First-principles data

Formula & Space group & Case & Theory & ΔH$_{f}$ [eV atom⁻¹] \\
\hline
rhombohedral In$_{2}$Ga$_{2}$SbAs$_{3}$ & No. 160 & - & r²SCAN & -0.3 \\
monoclinic ZrTiSiGe & No. 4 & superlattice period 2 + 2 & PW91 & -0.7 \\